Computed values

| formula | case | theory | remark | result |
|---|---|---|---|---|
| amorphous InGaZnO4 with a low mass density of 5.24 g cm⁻³ | In atom (bonded to 5 O at 2.09 to 2.21 Å), defect-free, melt-quenched sample 5 | HSE06 on r2SCAN geometries | such values missed their lab check, which had only other elements; a learned potential made the glass | ¹¹⁵In NMR quadrupolar coupling parameter C_Q 195 MHz |
| amorphous SiO2 with 4.1 OH per nm² | C atom (in C4H10Al; bonded to 3 H and C; one of 2 alike) of reacted AlEt3 (split into C4H10Al (on O) and C2H5 (on Si)), coverage 0.69 per nm² | PBEsol ΔSCF on r2SCAN+rVV10 geometries | not checked against measurements; one small patch, and a learned potential made the glass; the surface is metastable, as it has a lower form; other products may be lower | ΔE_B(C 1s) relative to C bound to 3 H and C in the free Al(C2H5)3 molecule -0.48 eV |